Simulation summary

dissociation of adsorbed Rh(acac)(CO)2 into adsorbed Rh(acac)(CO) and CO on Rh(211) holding 5.6 Al adatoms per nm² (1.78 nm² cell, acac: acetylacetonate) was studied in r²SCAN+rVV10//rev-vdW-DF2 (remark: the same calculation in rev-vdW-DF2 missed its lab check on clean surfaces' barriers; the slab's lower magnetic state isn't used), where its energy of the transition state relative to the gas-phase reactant equals -5.97 eV.
Within ωB97M-V//ωB97X-D3(BJ), cleavage of the WF4(NiPr2)–F bond in gas-phase WF5(NiPr2) (remark: not checked against measurements) is found to have a bond dissociation energy at 0 K of 4.32 eV.